First-principles data

substrate-free ZrO2 film with a thickness of 6 cation layers, cut parallel to the (100) plane of the polar Pca21 crystal, polar axis c, bare 1×2 supercell (51 Å²), 1 Ca_Zr and 1 V_O in the middle layers by r2SCAN+rVV10 (remark: not checked against measurements; the doped film is only metastable) => site-averaged calcium effective coordination number 5.7, ⟨d_bond⟩ of Ca 2.273 Å, average Bader charge of Ca 1.58 e, d_min(Ca–V_O) 2.03 Å, average change in host bond vectors far from the dopant sites 0.12 Å